1. TiSnO4 (titanium tin oxide) (No. 65), (3 1 0) slab: r2SCAN meta-GGA surface energy γ 1.3 J/m²
2. B31 RhSi (0 1 1): r2SCAN meta-GGA surface energy γ 1.6 J/m²
3. Sr2Ti2O5 (strontium titanium oxide) (No. 123), (2 1 1) slab: r2SCAN meta-GGA ionization potential (IP) 2.7 eV
4. intermetallic Mn11Pd21 (1 1 1) (No. 123): RPBE (remark: on the Mn7Pd9 side of (111), next to Mn and Pd) dissociative chemisorption energy of O2 with fragments on neighbouring sites at the RPBE level -4.71 eV
5. Sc3IrSi3 (Pnma), (001) surface: r2SCAN meta-GGA surface energy γ 1.6 J/m²
6. intermetallic NiRu5 (No. 189): r2SCAN meta-GGA net magnetic moment μ 0.0 μB/atom
7. Pt15AgB16 (platinum silver boride) (No. 8): r2SCAN meta-GGA bulk modulus B 199 GPa
8. KCd2Ge2 (potassium cadmium germanide) (No. 139), (1 0 1) slab: r2SCAN meta-GGA surface energy γ 0.5 J/m²
9. ordered Ga0.5Al0.5Sb (No. 122): r2SCAN meta-GGA elastic shear modulus 34 GPa, elastic modulus (E) 84 GPa
10. ZrSe5 (zirconium selenide) (No. 63): rev-vdW-DF2 formation energy from the elements -0.7 eV per atom
11. ordered Mg0.5Hg0.5Te (No. 160), As_Te: the study of a defect (r2SCAN+rVV10, against HSE06's band edges) E_form (mid-gap Fermi level, growth conditions favoring the defect) 0.70 eV, defect formation energy E_f (most stable site, E_F at mid-gap, growth conditions favoring the defect) 0.70 eV
12. ZnIn2SnP4 (zinc indium tin phosphide) (No. 121): r2SCAN+rVV10 elastic shear modulus 38 GPa, elastic modulus (E) 97 GPa
13. Ga4SnSb2Te (No. 121): r2SCAN+rVV10 equilibrium crystal shape (ECS) elongation 1.03, flatness of the minimum-surface-energy crystal shape 1, percentage of total facet area from the dominant form in the equilibrium morphology 34 %, average surface energy γ_avg of the Wulff particle 0.687 J/m², energy of formation for a particle 5 nanometres in size -0.030 eV per atom, equilibrium morphology sphericity 0.96
14. intermetallic SrAu6 (1 1 0) (No. 139): r2SCAN meta-GGA COOH adsorption energy (r2SCAN) -1.36 eV, HCOO adsorption energy (r2SCAN) -2.25 eV, E_ads(COOH) − E_ads(HCOO) (r2SCAN) 0.894 eV
15. Ir2S7 (iridium sulfide) (No. 59): G₀W₀@r2SCAN (with r2SCAN's spin-orbit coupling added) calculated lowest direct G₀W₀ quasiparticle gap including SOC 1.92 eV, calculated difference between the direct and fundamental band gaps (G0W0+SOC) 0.04 eV
16. C2N2 (No. 61), scheme: MBD, parts: molecules: HSE06+MBD (on r2SCAN+rVV10's structures) HSE06+MBD lattice energy 31.4 kJ mol⁻¹
17. Mg2Pd5Te (Pbam): r2SCAN meta-GGA volume 16 A^3/atom
18. perrierite-type Sr4Ti5Si4O22 (No. 12): HSE06 hybrid DFT calculated lowest direct bandgap 3.58 eV
19. ordered Cd0.2Zn0.8S (No. 186): r2SCAN meta-GGA volume 21 A^3/atom
20. SrSn (Cmcm): r2SCAN+rVV10 formation energy from the elements -0.8 eV per atom
21. Ga4As3N (No. 215): r2SCAN+rVV10 bulk modulus B 91 GPa
22. Bi4As2Se3 (No. 164): r2SCAN meta-GGA r2SCAN electronic dielectric constant 32.10
23. intermetallic Fe3Ir8 (3 1 -2) (No. 12): r2SCAN meta-GGA surface energy γ 2.3 J/m²
24. AgCuZnSiTe4 (I-4), (101) surface: r2SCAN meta-GGA surface energy γ 0.3 J/m²